Calculated properties

We ran DFT (LDA) on AlInPSb (space group P3m1, #156) and found that its density of states within about 0.2 eV of the Fermi level is 0.085 states/eV per atom. We ran DFT (PBE) on rutile ferrous fluoride (at the lattice parameters of ZnF₂) and found that its net moment is 1.33 μB/atom. Experimentally, FeF2 (amorphous) has a saturation moment per atom of 1.3 μB (film, approximate; saturated at high field, below 21 K, magnetization). We ran DFT (PBE) on Y3AlO6 (space group R3) and found that its calculated smallest direct gap is 4.732 eV. When InY₄N₅ (space group Immm, #71) is calculated with DFT (PBEsol), the mean electron mass is 0.26 m_e. We ran DFT (r2SCAN) on Sc3GaN4 (space group C2/m) and found that its shear modulus (Hill average) is 136.1 GPa, its Young's modulus (Hill average) is 336.7 GPa, its Poisson's ratio (Hill average) is 0.237, its longitudinal speed of sound in a polycrystal is 8.965 km/s and its transverse speed of sound in a polycrystal is 5.262 km/s. We ran PBE+D3(BJ) on bismuth(III) sulfide (space group Pnma, #62) (-1% strain applied along the [010] axis) and found that its hole mass (harmonic mean over directions) is 1.407 m_e, its energy relative to the unstrained cell is 0.629 meV/atom and its uniaxial stress, positive in tension is -0.760 GPa. When europium(II) oxide (space group Fm3̄m, #225) (+0.5% strain applied along the [111] axis) is calculated with DFT (PBE) (remark: doubtful), the density of states within about 0.2 eV of the Fermi level is 0.721 states/eV per atom and the spin polarisation near the Fermi level is 83.70 %. We ran AM05 on Ba2AlTaO6 (space group Fm-3m) and found that its energy of formation is -3.11 eV/atom. We ran HSE06@PBE on Al₂InP₂As (space group I4̄m2, #119) and found that its calculated smallest direct gap is 2.488 eV. We ran DFT (PBEsol) on a 2D sheet of MoW₃S₈ (-1% in-plane uniaxial strain perpendicular to the shortest lattice vector) and found that its mean distance to the nearest neighbour is 2.390 Å, its height between the outermost atoms is 3.141 Å, its shortest distance from Mo to its first shell of neighbours is 2.389 Å, its longest distance from Mo to its first shell of neighbours is 2.397 Å and its transverse strain in the plane is 0.218 %. We ran PW91 on GaP (space group P63/mmc) and found that its density of states within about 0.2 eV of the Fermi level is 0.364 states/eV per atom and its mean Fermi velocity is 7.421 10⁵ m/s. We ran rVV10 on SnAsBr (space group P3m1, #156) (remark: without LO-TO splitting) and found that its top optical phonon is 196 cm-1. We ran DFT (PBEsol) on InGa2AlP4 (space group Amm2) (-2% biaxial strain in the (100) plane) (remark: doubtful) and found that its static permittivity is 12.4. We ran WC on AlGa₃N₂P₂ (space group Cm, #8) (under +2.25% shear between [010] and [100]) and found that its density of states within about 0.2 eV of the Fermi level is 0.086 states/eV per atom, its energy relative to the unstrained cell is 1.129 meV/atom and its shear stress is 1.028 GPa. We ran MACE-MPA-0 (machine-learned potential) on Ti₂ScYO₆ (space group P2₁/c, #14) and found that its bulk modulus is 137 GPa. We ran DFT (PBE) on CdZn2Te3 (space group P3m1) (-2% uniaxial strain along [1-100]) and found that its lattice constant a is 4.408 Å, its lattice constant c is 11.04 Å, its density is 5.517 g/cm³, its mean distance to the nearest neighbour is 2.697 Å, its shortest distance from Cd to its first shell of neighbours is 2.803 Å and its longest distance from Cd to its first shell of neighbours is 2.845 Å.